DFT results

crystal, symmetry, case, experimental value, theory, remark, net magnetic moment μ [μB/atom]
Sr₂MnNbO₆, Fm3̄m, input structure in space group I4/mmm, -, LAK, -, 0.40
Fe₃Al, Fm3̄m, -1% isotropic strain within the (111) plane, unstrained Fe3Al (Fm-3m): saturation moment per atom 1.3 μB, DFT-HSE06, -, 2.00
SrCuTiH₆, F4̄3m, -, -, DFT-PBEsol, -, 0.12
TiFe₂Zn, P4/mmm, at the lattice parameters of TiFe₂Cd, -, DFT-r2SCAN, doubtful, 0.97
RhCo3Ag3Cu, P-4m2, -1.5% biaxial strain in the (110) plane, -, DFT-PBEsol, -, 0.73
TaCoNi2Al4, P4/mmm, -, -, DFT-PBEsol, -, 0.10
Nb₂Mn₄GeSi, P4/mmm, -, -, DFT-HSE06, -, 0.21
Ag₃Co₅, Pmm2, -, -, DFT-r2SCAN, -, 1.17